At the r2SCAN+rVV10 level, the ligand transfer F* + SiCl(CH3)3 → Cl* + SiF(CH3)3, which hands Cl to a top Al atom (originally bonded to 4 F and 2 O) on amorphous AlOF model (1.39 nm² cell) (remark: one site of one small amorphous model; the starting site has a lower form) shows an equilibrium length of the newly formed Cl-Al bond in the optimized product structure of 2.60 Å.

At the DD-PBE0 on HSE06 geometries level, a pair made of a nitrogen substitutional on oxygen and a copper interstitial (N_O–Cu_i) in alpha-Al2O3 (charge +2, spin 1, about C1 symmetry, nucleus: Al with 5 O at 1.83 to 1.99 Å and 1 N at 2.03 Å, 3.65 Å from the atom with the most spin) shows a quadrupole coupling constant CQ(²⁷Al) of -3.70 MHz and a Voronoi atomic spin population ρ of 0.012 electrons.